Relaxed structures from a DFT study of Al on Hf's site next to Ti on Hf's site in HfZrO4 (Pc)

They can include metastable forms and reference structures, such as a clean host or a free molecule. Learned potentials proposed many of the starting structures, and made any amorphous part.

A periodic cell (AlHf22O96TiZr24, charge -3, net moment 2 μB), relaxed in DD-r2SCAN (20.5% exact exchange):
144
Lattice="-5.2573 -10.0683 5.0593 -5.2122 5.0342 -10.1186 5.2723 -5.0342 -10.1186" pbc="T T T"
Zr -0.091 -1.253 -17.628
O -1.6 -5.053 -16.597
O -1.344 0.127 -16.401
O -0.632 -2.335 -15.838
Hf -2.432 -6.193 -15.184
Hf -2.358 -1.243 -15.162
Al 0.405 -3.752 -15.019
O -1.13 -4.754 -14.068
O -3.797 -5.216 -13.913
O -3.769 -0.211 -13.925
O -1.144 0.181 -13.909
O -4.497 -7.89 -13.36
O -1.882 -7.149 -13.352
O -4.514 -2.871 -13.374
O 0.73 -2.83 -13.391
O -1.908 -2.128 -13.323
Zr -0.095 -6.118 -12.756
Zr -2.718 -3.855 -12.688
Zr 2.503 -3.888 -12.686
Zr -2.74 1.167 -12.662
Zr -2.724 -8.864 -12.638
Zr -5.354 -6.206 -12.637
Zr -0.1 -1.187 -12.636
O -3.985 -10.24 -11.358
O -1.371 -9.862 -11.362
O -3.969 -5.218 -11.377
O 1.269 -5.232 -11.383
O -1.342 -4.826 -11.438
O -3.987 -0.192 -11.373
O -1.376 0.197 -11.37
O 3.875 -4.844 -11.336
O -5.931 -2.191 -10.865
O -3.293 2.181 -10.854
O -3.302 -7.874 -10.816
O -5.92 -7.226 -10.833
O -0.676 -7.194 -10.838
O -3.298 -2.851 -10.85
O 1.934 -2.849 -10.843
O -0.675 -2.177 -10.829
Hf -2.414 -11.227 -10.088
Hf -5.032 -8.896 -10.103
Hf 0.191 -8.872 -10.123
Hf -2.392 -6.181 -10.134
Hf 2.844 -6.213 -10.102
Hf 0.225 -3.856 -10.122
Hf -5.02 -3.844 -10.103
Hf -2.417 -1.164 -10.113
Hf -5.021 1.168 -10.112
O -3.791 -5.208 -8.85
O 1.462 -5.218 -8.862
O -6.413 -4.865 -8.857
O -1.152 -4.86 -8.895
O -6.41 0.196 -8.894
O -1.189 0.168 -8.857
O -3.788 -10.222 -8.843
O -1.173 -9.854 -8.836
O 4.086 -4.867 -8.812
O -3.788 -0.197 -8.822
O -7.147 -2.201 -8.364
O -1.886 -2.195 -8.367
O -4.5 2.199 -8.362
O -1.925 -12.195 -8.271
O -4.538 -7.899 -8.294
O 0.686 -7.894 -8.312
O -7.143 -7.208 -8.31
O -1.925 -7.187 -8.316
O 3.333 -7.196 -8.272
O 0.752 -2.868 -8.323
O -4.542 -2.845 -8.332
Zr -0.151 -11.258 -7.578
Zr -2.756 -8.872 -7.567
Zr 2.46 -8.901 -7.589
Zr -5.379 -6.206 -7.573
Zr -0.143 -6.198 -7.599
Zr 2.5 -3.875 -7.57
Zr -7.998 -3.845 -7.578
Zr -2.789 -3.795 -7.536
Zr -0.178 -1.192 -7.543
Zr -5.389 -1.121 -7.51
Zr -2.808 1.152 -7.461
O -4.023 -10.251 -6.3
O 1.121 -10.231 -6.3
O -1.437 -9.89 -6.292
O -4.017 -5.256 -6.303
O -9.251 -5.231 -6.297
O 1.234 -5.229 -6.328
O -6.638 -4.863 -6.306
O -1.397 -4.875 -6.335
O -4.272 0.082 -6.299
O -1.31 0.266 -6.32
O -0.674 -2.25 -5.851
O -3.334 -7.888 -5.755
O 1.898 -7.9 -5.758
O -0.724 -7.227 -5.794
O -8.588 -2.851 -5.779
O -3.389 -2.867 -5.829
O 1.961 -2.879 -5.755
O -5.979 -2.21 -5.753
O -0.708 -12.257 -5.738
O -5.945 -7.218 -5.74
O -3.323 2.216 -5.684
Hf 0.146 -8.892 -5.052
Hf -2.449 -6.198 -5.062
Hf 0.184 -3.861 -5.076
Hf -5.033 -3.843 -5.053
Hf 0.183 -13.953 -5.041
Hf -2.451 -11.257 -5.043
Hf -5.076 -8.911 -5.032
Hf -7.686 -6.218 -5.024
Ti -2.422 -1.146 -4.994
O -3.811 -10.244 -3.786
O -1.198 -9.89 -3.782
O -9.039 -5.197 -3.776
O -3.811 -5.218 -3.789
O -1.191 -4.851 -3.817
O -6.436 -4.844 -3.777
O -3.877 -0.086 -3.811
O -1.176 0.259 -3.728
O -1.917 -7.208 -3.266
O 0.712 -2.875 -3.269
O -1.91 -12.242 -3.233
O -4.547 -7.903 -3.234
O -7.179 -7.204 -3.194
O -4.536 -2.849 -3.244
O -1.889 -2.163 -3.137
Zr -2.776 -8.891 -2.512
Zr -5.404 -6.215 -2.505
Zr -0.148 -6.208 -2.538
Zr -2.769 -3.83 -2.521
Zr -0.172 -1.179 -2.531
O -4.026 -5.209 -1.253
O -1.391 -4.852 -1.278
O -3.99 -10.281 -1.244
O -1.387 -9.885 -1.249
O -3.345 -7.885 -0.722
O -5.935 -7.174 -0.657
O -3.316 -2.87 -0.665
O -0.695 -2.179 -0.671
Hf -2.445 -11.239 0.006
Hf -5.091 -8.92 0.005
Hf -2.442 -6.204 0.003
O -3.824 -10.253 1.265
O -3.835 -5.23 1.263
O -4.556 -7.898 1.825

A periodic cell (AlHf22O96TiZr24, charge -1), relaxed in r2SCAN:
144
Lattice="-5.2808 -10.1022 5.078 -5.2348 5.0511 -10.1561 5.2962 -5.0511 -10.1561" pbc="T T T"
Zr -0.106 -1.256 -17.695
O -1.695 -5.192 -16.575
O -1.361 0.124 -16.455
O -0.655 -2.372 -15.912
Ti -2.362 -6.3 -15.21
Hf -2.37 -1.249 -15.211
Al 0.38 -3.745 -15.071
O -3.723 -5.292 -14.076
O -1.054 -4.791 -14.127
O -3.783 -0.21 -13.969
O -1.144 0.178 -13.945
O -1.887 -7.17 -13.459
O -4.529 -7.938 -13.388
O -4.52 -2.916 -13.416
O 0.736 -2.87 -13.428
O -1.907 -2.154 -13.378
Zr -0.098 -6.156 -12.795
Zr -2.708 -3.915 -12.795
Zr -2.734 -8.893 -12.684
Zr -5.371 -6.238 -12.697
Zr 2.533 -3.863 -12.677
Zr -0.104 -1.199 -12.672
Zr -2.747 1.166 -12.695
O -3.988 -5.237 -11.461
O -1.356 -4.852 -11.483
O -4.014 -10.28 -11.395
O -1.386 -9.919 -11.406
O 1.256 -5.243 -11.419
O 3.886 -4.873 -11.38
O -4.011 -0.195 -11.398
O -1.399 0.194 -11.387
O -3.324 -7.902 -10.865
O -5.958 -7.258 -10.879
O -0.699 -7.243 -10.924
O -3.305 -2.872 -10.87
O 1.932 -2.849 -10.877
O -5.955 -2.206 -10.905
O -3.337 2.216 -10.896
O -0.682 -2.182 -10.839
Hf 0.194 -8.906 -10.168
Hf -2.407 -6.217 -10.193
Hf -5.039 -3.862 -10.164
Hf 0.214 -3.875 -10.166
Hf -2.443 -11.271 -10.14
Hf -5.063 -8.931 -10.142
Hf 2.845 -6.243 -10.128
Hf -2.437 -1.185 -10.137
Hf -5.059 1.158 -10.146
O -3.804 -10.275 -8.871
O -1.179 -9.89 -8.881
O -3.811 -5.242 -8.913
O 1.465 -5.221 -8.893
O -6.433 -4.874 -8.882
O -1.178 -4.86 -8.925
O 4.112 -4.881 -8.852
O -6.434 0.2 -8.866
O -1.175 0.184 -8.857
O -3.809 -0.196 -8.84
O 0.708 -7.899 -8.383
O -1.926 -7.207 -8.366
O -7.166 -2.212 -8.4
O -4.532 2.197 -8.39
O -1.927 -12.266 -8.338
O -4.562 -7.923 -8.338
O -7.178 -7.233 -8.343
O 3.341 -7.226 -8.313
O -4.564 -2.871 -8.341
O 0.725 -2.879 -8.336
O -1.912 -2.177 -8.333
Zr -0.153 -11.276 -7.615
Zr 2.457 -8.952 -7.579
Zr -2.774 -8.898 -7.605
Zr -5.405 -6.234 -7.606
Zr -0.135 -6.223 -7.63
Zr -2.791 -3.86 -7.636
Zr 2.51 -3.886 -7.592
Zr -8.011 -3.845 -7.607
Zr -0.146 -1.193 -7.595
Zr -5.433 -1.157 -7.517
Zr -2.836 1.193 -7.537
O 1.035 -10.161 -6.417
O -4.062 -10.277 -6.312
O -1.488 -9.927 -6.314
O -9.297 -5.175 -6.304
O -4.029 -5.22 -6.34
O 1.23 -5.239 -6.34
O -6.676 -4.863 -6.315
O -1.407 -4.849 -6.348
O -4.24 -0.01 -6.255
O -1.453 0.165 -6.303
O -0.72 -12.306 -5.781
O -3.364 -7.886 -5.791
O 1.9 -7.904 -5.78
O -5.978 -7.235 -5.77
O -0.73 -7.246 -5.83
O 1.935 -2.862 -5.783
O -3.372 -2.797 -5.836
O -8.588 -2.719 -5.757
O -0.707 -2.196 -5.773
O -5.997 -2.229 -5.731
O -3.37 2.215 -5.73
Hf -2.465 -11.282 -5.06
Hf -5.101 -8.93 -5.056
Hf 0.147 -8.925 -5.085
Hf -2.446 -6.218 -5.088
Hf -5.074 -3.883 -5.06
Hf 0.193 -3.883 -5.079
Hf 0.177 -13.966 -5.032
Hf -7.724 -6.232 -5.048
Hf -2.465 -1.171 -5.038
O -3.819 -10.282 -3.787
O -1.181 -9.934 -3.798
O -9.064 -5.215 -3.786
O -3.814 -5.234 -3.811
O -6.445 -4.856 -3.792
O -1.184 -4.873 -3.813
O -3.784 -0.13 -3.809
O -1.161 0.184 -3.779
O -1.927 -12.292 -3.257
O -4.562 -7.927 -3.251
O -1.916 -7.24 -3.292
O -4.533 -2.852 -3.285
O 0.703 -2.887 -3.264
O -1.92 -2.166 -3.259
O -7.213 -7.227 -3.233
Zr -2.78 -8.913 -2.519
Zr -0.132 -6.255 -2.543
Zr -5.422 -6.243 -2.52
Zr -2.777 -3.867 -2.526
Zr -0.128 -1.187 -2.507
O -4.048 -5.227 -1.269
O -1.4 -4.872 -1.255
O -4.058 -10.283 -1.234
O -1.407 -9.923 -1.249
O -3.359 -7.898 -0.716
O -5.992 -7.253 -0.7
O -3.341 -2.864 -0.712
O -0.719 -2.207 -0.712
Hf -2.454 -11.277 0.012
Hf -5.092 -8.922 0.028
Hf -2.448 -6.222 0.012
O -3.844 -5.247 1.245
O -3.818 -10.287 1.292
O -4.572 -7.932 1.829

A periodic cell (AlHf22O96TiZr24, charge -2, net moment 1 μB), relaxed in r2SCAN:
144
Lattice="-5.2808 -10.1022 5.078 -5.2348 5.0511 -10.1561 5.2962 -5.0511 -10.1561" pbc="T T T"
Zr -0.09 -1.251 -17.694
O -1.642 -5.089 -16.667
O -1.357 0.134 -16.457
O -0.645 -2.337 -15.901
Hf -2.451 -6.219 -15.238
Hf -2.364 -1.251 -15.22
Al 0.389 -3.757 -15.097
O -1.093 -4.778 -14.137
O -3.797 -5.229 -13.958
O -3.777 -0.211 -13.976
O -1.137 0.175 -13.948
O -4.515 -7.907 -13.419
O -1.884 -7.172 -13.403
O -4.532 -2.88 -13.421
O 0.731 -2.881 -13.438
O -1.909 -2.143 -13.374
Zr -0.086 -6.142 -12.82
Zr -2.734 -8.888 -12.684
Zr -5.38 -6.226 -12.679
Zr -2.729 -3.865 -12.727
Zr 2.522 -3.902 -12.735
Zr -0.092 -1.206 -12.679
Zr -2.74 1.166 -12.704
O -1.348 -4.845 -11.481
O -4.008 -10.268 -11.395
O -1.378 -9.907 -11.403
O -3.998 -5.229 -11.405
O 1.271 -5.249 -11.448
O 3.889 -4.871 -11.382
O -4.006 -0.193 -11.408
O -1.383 0.196 -11.39
O -3.319 -7.895 -10.855
O -5.952 -7.259 -10.874
O -0.681 -7.221 -10.884
O -3.309 -2.853 -10.877
O 1.936 -2.856 -10.891
O -5.957 -2.208 -10.9
O -0.68 -2.186 -10.856
O -3.315 2.202 -10.905
Hf 0.189 -8.898 -10.167
Hf -2.404 -6.203 -10.175
Hf 0.224 -3.876 -10.175
Hf -5.045 1.169 -10.156
Hf -2.428 -11.262 -10.135
Hf -5.057 -8.926 -10.137
Hf 2.856 -6.236 -10.142
Hf -5.041 -3.855 -10.126
Hf -2.427 -1.166 -10.141
O -3.799 -10.275 -8.87
O -1.172 -9.894 -8.873
O -3.794 -5.228 -8.87
O 1.468 -5.234 -8.909
O -6.426 -4.885 -8.883
O -1.163 -4.859 -8.923
O -3.799 -0.194 -8.852
O -6.436 0.202 -8.93
O 4.112 -4.885 -8.848
O -1.177 0.189 -8.846
O 0.688 -7.917 -8.357
O -1.931 -7.211 -8.355
O 0.738 -2.883 -8.352
O -7.178 -2.212 -8.402
O -1.903 -2.183 -8.375
O -4.524 2.221 -8.418
O -1.923 -12.26 -8.328
O -4.558 -7.926 -8.328
O -7.169 -7.236 -8.345
O 3.349 -7.219 -8.32
O -4.554 -2.861 -8.339
Zr -0.15 -11.294 -7.607
Zr -2.769 -8.901 -7.599
Zr 2.465 -8.925 -7.621
Zr -5.392 -6.224 -7.592
Zr -0.145 -6.22 -7.634
Zr -8.02 -3.858 -7.607
Zr 2.514 -3.891 -7.604
Zr -2.785 -3.808 -7.57
Zr -0.166 -1.21 -7.58
Zr -5.423 -1.117 -7.544
Zr -2.842 1.172 -7.491
O 1.241 -5.252 -6.353
O -1.402 -4.887 -6.351
O -4.373 0.15 -6.357
O -4.046 -10.284 -6.316
O 1.107 -10.265 -6.314
O -1.454 -9.925 -6.314
O -9.298 -5.246 -6.313
O -4.031 -5.216 -6.313
O -6.672 -4.878 -6.324
O -1.477 0.115 -6.263
O -0.72 -12.308 -5.771
O -3.358 -7.895 -5.788
O 1.903 -7.923 -5.781
O -0.729 -7.254 -5.819
O -5.968 -7.241 -5.759
O -8.629 -2.853 -5.812
O 1.951 -2.873 -5.79
O -3.345 -2.784 -5.803
O -0.696 -2.267 -5.837
O -5.997 -2.218 -5.773
O -3.354 2.24 -5.715
Hf 0.184 -13.992 -5.058
Hf -2.461 -11.296 -5.064
Hf 0.145 -8.919 -5.068
Hf -2.452 -6.222 -5.081
Hf 0.2 -3.899 -5.092
Hf -5.051 -3.834 -5.063
Hf -5.097 -8.939 -5.05
Hf -7.717 -6.237 -5.045
Ti -2.314 -1.226 -4.938
O -3.799 -0.145 -3.882
O -3.821 -10.287 -3.792
O -1.196 -9.924 -3.792
O -9.068 -5.206 -3.79
O -3.813 -5.236 -3.797
O -1.187 -4.868 -3.824
O -6.446 -4.848 -3.798
O -1.159 0.211 -3.745
O -1.923 -12.288 -3.252
O -4.563 -7.926 -3.254
O -1.925 -7.237 -3.283
O 0.712 -2.89 -3.284
O -7.218 -7.222 -3.218
O -4.551 -2.866 -3.249
O -1.912 -2.169 -3.248
Zr -2.791 -8.918 -2.519
Zr -5.43 -6.238 -2.53
Zr -0.144 -6.237 -2.543
Zr -2.784 -3.871 -2.525
Zr -0.128 -1.191 -2.524
O -4.052 -5.23 -1.257
O -1.407 -4.879 -1.279
O -4.068 -10.292 -1.239
O -1.418 -9.927 -1.244
O -3.367 -7.909 -0.716
O -5.992 -7.258 -0.708
O -3.333 -2.873 -0.689
O -0.721 -2.214 -0.722
Hf -2.455 -11.285 0.012
Hf -5.115 -8.941 0.019
Hf -2.455 -6.229 0.006
O -3.823 -10.294 1.279
O -3.85 -5.253 1.268
O -4.584 -7.934 1.814

A periodic cell (AlHf22O96TiZr24, charge -3, net moment 2 μB), relaxed in r2SCAN:
144
Lattice="-5.2808 -10.1022 5.078 -5.2348 5.0511 -10.1561 5.2962 -5.0511 -10.1561" pbc="T T T"
Zr -0.088 -1.257 -17.695
O -1.612 -5.071 -16.657
O -1.353 0.13 -16.458
O -0.637 -2.345 -15.898
Hf -2.444 -6.216 -15.242
Hf -2.364 -1.249 -15.222
Al 0.404 -3.766 -15.081
O -1.122 -4.77 -14.125
O -3.806 -5.236 -13.963
O -3.78 -0.216 -13.979
O -1.143 0.183 -13.958
O -4.52 -7.917 -13.411
O -1.892 -7.171 -13.402
O -4.537 -2.883 -13.423
O 0.729 -2.852 -13.442
O -1.915 -2.137 -13.376
Zr -0.094 -6.139 -12.808
Zr -2.735 -8.893 -12.686
Zr -5.376 -6.228 -12.685
Zr -2.729 -3.868 -12.736
Zr 2.516 -3.905 -12.737
Zr -0.096 -1.194 -12.685
Zr -2.75 1.171 -12.712
O -1.351 -4.843 -11.478
O -4.005 -10.273 -11.397
O -1.379 -9.895 -11.4
O -3.99 -5.235 -11.412
O 1.271 -5.249 -11.429
O 3.891 -4.861 -11.372
O -4.007 -0.193 -11.413
O -1.383 0.198 -11.405
O -3.317 -7.896 -10.853
O -5.948 -7.254 -10.872
O -0.681 -7.221 -10.875
O -3.313 -2.857 -10.889
O 1.942 -2.856 -10.882
O -5.957 -2.201 -10.901
O -0.679 -2.187 -10.868
O -3.308 2.192 -10.893
Hf 0.192 -8.901 -10.164
Hf -2.402 -6.2 -10.172
Hf 0.228 -3.869 -10.164
Hf -2.426 -1.168 -10.154
Hf -5.042 1.171 -10.154
Hf -2.421 -11.266 -10.128
Hf -5.053 -8.926 -10.142
Hf 2.859 -6.234 -10.141
Hf -5.04 -3.856 -10.139
O -3.801 -10.261 -8.875
O -1.173 -9.883 -8.868
O -3.802 -5.227 -8.877
O 1.473 -5.238 -8.899
O -6.436 -4.879 -8.889
O -1.154 -4.872 -8.928
O -3.801 -0.202 -8.857
O -6.434 0.2 -8.926
O -1.192 0.175 -8.878
O 4.111 -4.882 -8.843
O -4.567 -2.858 -8.357
O 0.749 -2.882 -8.354
O -7.183 -2.206 -8.396
O -1.901 -2.201 -8.401
O -4.523 2.205 -8.398
O -1.938 -12.231 -8.302
O -4.561 -7.926 -8.326
O 0.687 -7.92 -8.346
O -7.176 -7.229 -8.341
O -1.936 -7.208 -8.347
O 3.346 -7.218 -8.308
Zr -0.153 -11.297 -7.609
Zr -2.767 -8.901 -7.597
Zr 2.47 -8.93 -7.62
Zr -5.4 -6.224 -7.601
Zr -0.143 -6.218 -7.631
Zr -8.032 -3.859 -7.609
Zr 2.512 -3.888 -7.601
Zr -2.798 -3.803 -7.561
Zr -0.181 -1.201 -7.571
Zr -5.413 -1.123 -7.544
Zr -2.82 1.154 -7.491
O 1.238 -5.249 -6.35
O -1.405 -4.89 -6.354
O -4.044 -10.285 -6.32
O 1.121 -10.266 -6.319
O -1.448 -9.922 -6.311
O -4.036 -5.259 -6.318
O -9.294 -5.25 -6.318
O -6.67 -4.878 -6.326
O -4.301 0.09 -6.327
O -1.332 0.253 -6.315
O -0.685 -2.259 -5.863
O -0.711 -12.301 -5.757
O -3.352 -7.908 -5.777
O 1.906 -7.925 -5.778
O -0.727 -7.254 -5.814
O -5.97 -7.243 -5.758
O -8.626 -2.858 -5.8
O 1.965 -2.884 -5.779
O -3.39 -2.845 -5.833
O -6.003 -2.217 -5.772
O -3.341 2.228 -5.705
Hf 0.185 -14.001 -5.063
Hf -2.46 -11.296 -5.064
Hf -5.098 -8.941 -5.052
Hf 0.147 -8.921 -5.073
Hf -2.457 -6.219 -5.081
Hf 0.189 -3.88 -5.096
Hf -5.052 -3.849 -5.071
Hf -7.718 -6.239 -5.046
Ti -2.392 -1.165 -4.989
O -3.823 -10.281 -3.801
O -1.198 -9.921 -3.794
O -9.073 -5.216 -3.79
O -3.82 -5.235 -3.801
O -6.457 -4.855 -3.792
O -1.19 -4.864 -3.829
O -3.873 -0.112 -3.846
O -1.185 0.269 -3.737
O -1.928 -7.231 -3.279
O -4.559 -2.861 -3.254
O 0.714 -2.891 -3.284
O -1.923 -12.281 -3.246
O -4.57 -7.931 -3.247
O -7.216 -7.226 -3.207
O -1.904 -2.163 -3.182
Zr -2.789 -8.922 -2.524
Zr -5.428 -6.236 -2.517
Zr -0.147 -6.23 -2.549
Zr -2.78 -3.844 -2.532
Zr -0.169 -1.187 -2.544
O -4.047 -5.227 -1.254
O -1.401 -4.87 -1.278
O -4.014 -10.314 -1.246
O -1.397 -9.918 -1.249
O -3.361 -7.908 -0.723
O -5.964 -7.206 -0.663
O -3.333 -2.873 -0.671
O -0.706 -2.198 -0.685
Hf -2.456 -11.277 0.004
Hf -5.111 -8.951 0.004
Hf -2.454 -6.226 0
O -3.837 -10.29 1.269
O -3.848 -5.251 1.268
O -4.581 -7.928 1.83
